Crystal, Space group, Method, Volume [Å³/atom]
ordered PbS₀.₅Se₀.₂₅Te₀.₂₅, C2/m, GGA-PBEsol, 28